Simulation summary

Task: estimate the HSE06 result for a Si atom (bonded to 1 O at 1.68 Å and 3 Si at 2.34 to 2.40 Å; 2.0 Å from the defect's centre; 2.7 Å into the Si from the interface) at a regular Si-Si bond with added Cl (charge +1; 1.5 Å into the Si from the interface) in a stack of SiO₂/Si(001) (model 2) (remark: one small model of the interface; the named bond stays whole, and another breaks).
Answer: ground-state intrinsic atomic orbital charge q_IAO of Si 0.55 e